First-principles data

NaCl-type rubidium bromide | hybrid DFT (HSE06) | calculated smallest direct gap: 5.417 eV; vs lab value: band gap = 7.2 eV (rock salt, mostly low-temperature values)